r2SCAN+U run on K4NaPu3O12 in C2/m finished: net magnetization = 0.15 μ_B/atom